ZnHfO$_3$ in R$\bar{3}$, no. 148 / MACE-MPA-0 (machine-learned potential) (remark: without LO-TO splitting) / top zone-centre optical mode 620 1/cm
Fe4IrCd5 in P4/mmm / SevenNet-l3i5 (machine-learned potential) (remark: without LO-TO splitting) / top zone-centre optical mode 208 1/cm
Sr$_2$ZrPdO$_6$ in Fm$\bar{3}$m, no. 225 / MACE-MPA-0 (machine-learned potential) (remark: without LO-TO splitting) / top zone-centre optical mode 707 1/cm
In$_5$AlAs$_3$Sb$_3$ in Amm2, no. 38 / GGA-PBEsol (remark: without LO-TO splitting) / top zone-centre optical mode 200 1/cm